Computed values

compound, system, theory, remark, core-level shift (CLS) of Si 2p from its mean binding energy at interior sites of the silicon layer [eV]
SiO₂/Si(001) (model 4), Si atom (bonded to 2 O at 1.62 to 1.65 Å and 2 Si at 2.34 to 2.38 Å; 2.3 Å into the Si from the interface) in a stack, HSE06 ΔSCF, atoms' shifts narrowly missed their lab check; one small model of the interface; the frozen core made Si's shifts 12% too large in test molecules, 1.69